Task: estimate the DFT (r2SCAN) result for neutral V_O in CsAlO(TeO₃) (space group Pnma) (O-rich limit).
Answer: E_f 2.6 eV

Task: estimate the DFT (r2SCAN) result for a neutral Ir vacancy in Ir19Al17Si25 (space group I-4m2) (Ir-rich).
Answer: E_f 0.4 eV

Task: estimate the DFT (r2SCAN) result for a neutral O vacancy in Na2ThMoO6 (space group Pna21) (O-rich).
Answer: E_f 4.9 eV

Q: What does DFT (r2SCAN) give for neutral V_Bi in Bi₂ZrO₄Se (space group P4/mmm) (Bi-rich limit)?
A: The E_f is 3.0 eV.

Q: What does r2SCAN+rVV10 give for neutral V_Te in RuIrSbTeS₂ (space group P2₁) (Te-rich limit)?
A: The E_f is 4.3 eV.

Q: What does DFT (r2SCAN) give for neutral V_O in CuAl₃O₆ (space group R3) (O-rich limit)?
A: The E_f is 2.6 eV.

Task: estimate the r2SCAN+rVV10 result for neutral V_Te in KY₂CuTeSe₃ (space group Cmcm) (Te-rich limit).
Answer: E_f 4.4 eV

Q: What does DFT (r2SCAN) give for neutral V_N in CrZr₃₁O₁₅N₃₃ (space group P1) (N-rich limit)?
A: The E_f is 0.6 eV.

Task: estimate the DFT (r2SCAN) result for neutral V_N in CaHf₃N₄ (space group Cmmm) (N-rich limit).
Answer: E_f 4.1 eV

Q: What does DFT (r2SCAN) give for neutral V_Ca in Ca₂Rh₂Al (space group Immm) (Ca-rich limit)?
A: The E_f is 2.9 eV.

Task: estimate the DFT (r2SCAN) result for a neutral Cu vacancy in CoCu7Al6 (space group R-3m) (Cu-rich).
Answer: E_f 0.2 eV

Q: What does DFT (r2SCAN) give for a neutral Cd vacancy in RbCdAs (space group P4/nmm) (Cd-rich)?
A: The E_f is 1.6 eV.